Q: What does r2SCAN give for RuCuAl₂ (space group P4/mmm)?
A: The color coordinate L* is 76, the CIELAB a* is 4, the colour coordinate b* is 10 and the C* is 10.